Simulation summary

Q: What does HSE06@PBE give for a 2D slab of indium monosulfide (InS) (in the InSe lattice)?
A: The calculated band gap is 2.00 eV.

Q: What does RPBE give for Ge3Si2C in #156 (+1% (11-20) biaxial strain)?
A: The calculated band gap is 0.00 eV.

Q: What does HSE give for Mg2AsF in #166 (under 10 GPa)?
A: The calculated band gap is 1.78 eV.

Q: What does GW (G0W0 from PBE) give for Sr2ZrHfO6 in #38 (under 2 GPa)?
A: The calculated band gap is 5.12 eV.